Tl4SrV2O8 [P21]
functional: r²SCAN+rVV10
formation energy: -2.09 eV per atom

IrAsTe [P2_13]
functional: DFT-r2SCAN
static dielectric constant: 21.6